## NbRh in Pmma, (101) surface, ending in Rh over Nb
r²SCAN results
surface energy per unit area: 2.51 J/m²

## Ba(PF6)F in P-1, (010) surface, ending in half a plane of F over F
r²SCAN results
surface energy per unit area: 0.18 J/m²

## Sc5SiSe5 in C2/m, (001) surface, ending in half a plane of Se over ScSe
r²SCAN results
surface energy per unit area: 0.72 J/m²

## FeB-type NiY in Pnma, (100) surface plane, Y termination above Ni
r²SCAN results
surface energy per unit area: 1.45 J/m²